Simulation summary

crystal & symmetry & system & theory & result \\
\hline
Cd$_2$Cu$_4$S$_2$Se$_6$SiSn & Cm, No. 8 & +1% axial strain in the [001] direction & HSE06 hybrid DFT & theoretical direct band gap 1.216 eV; strain energy E$_s$ 0.456 meV atom⁻¹; applied uniaxial stress (σ > 0 for tension) 0.748 GPa \\
GaAl3Sb4 & P-43m & - & GLLB-SC & theoretical direct band gap 1.113 eV \\
C$_8$H$_6$I$_4$ & P$\bar{1}$, No. 2 & at a pressure of 4.5 GPa & DD-r²SCANH & theoretical direct band gap 3.708 eV \\
Al$_5$AsGa$_2$P$_6$ & R3m, No. 160 & at a pressure of 3 GPa & DFT (PBEsol) & theoretical direct band gap 1.814 eV \\